bare Pt(111) surface, one impact of a neutral 6.8 eV Xe atom, incident axis tilted 30° from the surface normal, two top-layer Pt atoms 1.75 and 1.50 Å off axis, slab T = 0 K, at the time step of largest force on the projectile by RPBE on r2SCAN geometries (remark: not checked against measurements; one trajectory, not a mean) -> potential energy referenced to the undisturbed surface and a distant projectile 3.33 eV
bare W(110) surface, one impact of a neutral 25 eV Ar atom, incident along the normal, on a line that passes 1.57 Å from W at the top and 1.69 Å from W at the top, slab at 0 K, at the moment of the greatest force on the projectile by DFT (r2SCAN) (remark: not checked against measurements; one trajectory, not a mean) -> potential energy referenced to the undisturbed surface and a distant projectile 15.64 eV
bare Si(100), with buckled dimers (p(2×2)), one impact of a neutral 25 eV Ar atom, incident along the normal, on a line that passes 1.31 Å from Si 0.7 Å below the top and 0.90 Å from Si 1.4 Å below the top, slab at 0 K, at the moment of the greatest force on the projectile by PBEsol on r2SCAN geometries (remark: not checked against measurements; one trajectory, not a mean) -> potential energy referenced to the undisturbed surface and a distant projectile 9.69 eV